Formula; Symmetry; Case; Method; Result
hexagonal Tc3Co; P6_3/mmc; (10-10) face, ISPIN = 1; DFT (r2SCAN); specific surface energy 2.8 J/m^2
GdHf3Ti8O23Cl; P1; -; hybrid DFT (HSE06); calculated direct band gap 4.85 eV